Calculated properties

Formula  Space group  Case  Theory  Remark  Result
diamond cubic Si  Fd-3m, cubic  magnesium interstitial, charge +2, Td symmetry, atom: the defect's Mg, with 10 Si as neighbours  DFT-r2SCAN  -  Einstein wavenumber ν̃_E in the stiffest direction with the remaining atoms held fixed 313 cm-1; ν̃_E (intermediate-stiffness axis, all other atoms fixed) 312 cm-1; lowest vibrational wavenumber from the single-atom partial Hessian (all other atoms frozen) 312 cm-1; Einstein frequency along the stiffest axis (all other atoms fixed, 64-site supercell, single k-point) 316 cm-1
4H-SiC  -  defect pair of an oxygen interstitial and chlorine replacing carbon, 4H polytype, charge +3, C1 symmetry, atom: the defect's O, with 1 C and 1 Si as neighbours  DFT-r2SCAN  the structure may be metastable in r2SCAN  Einstein wavenumber ν̃_E in the stiffest direction with the remaining atoms held fixed 964 cm-1; ν̃_E (intermediate-stiffness axis, all other atoms fixed) 517 cm-1; lowest vibrational wavenumber from the single-atom partial Hessian (all other atoms frozen) 255 cm-1
quartz (SiO2)  P3221, trigonal  defect pair of tin replacing silicon and phosphorus replacing silicon, charge +1, C1 symmetry, atom: the defect's P, with 4 O as neighbours  DFT-r2SCAN  -  Einstein wavenumber ν̃_E in the stiffest direction with the remaining atoms held fixed 776 cm-1; ν̃_E (intermediate-stiffness axis, all other atoms fixed) 758 cm-1; lowest vibrational wavenumber from the single-atom partial Hessian (all other atoms frozen) 739 cm-1